{"formula": "Cr4CN3", "sg": "Cmmm", "xc": "MACE-MPA-0 (machine-learned potential)", "remark": "not the ground state", "formation energy [eV per atom]": -0.30}